First-principles data

With transition-state theory on rev-vdW-DF2//r²SCAN+rVV10, we obtain for the reaction O-[C6H15Si]* + HfCl4 → O-HfCl3* + [C6H15Si]Cl at a full inhibitor layer of butyl(dimethylamino)dimethylsilane (bound by SiMe2(nBu)(NMe2) + H* → SiC6H15* + C2H7N; 2.5 per nm²) on amorphous HfO<sub>2</sub> surface with an OH density of 6.7 nm⁻² (10 Pa gas pressure, 1.19 nm² cell) (remark: not checked against measurements; one patch of a glass that a learned potential made; with estimated vibrations) a lg(r<sub>net</sub> / s⁻¹) per site, competing pathways excluded, T = 150 °C of -22.2, a lg(r<sub>net</sub> / s⁻¹) per site, competing pathways excluded, T = 250 °C of -18.4 and a lg(r<sub>net</sub> / s⁻¹) per site, competing pathways excluded, T = 350 °C of -15.8.